DFT results

Formula & Symmetry & Functional & C44 [GPa] & Polycrystalline Poisson's ratio ν (Hill average) & Longitudinal sound velocity vl (polycrystalline) [km s⁻¹] & S-wave velocity of the polycrystalline material [km s⁻¹] & ΘD (elastic) [K] \\
\hline
Al2MoRu3 & P4/mmm, #123 & PET-OMAD-S (machine-learned potential) & 134.2 & 0.296 & 6.375 & 3.433 & 478.4 \\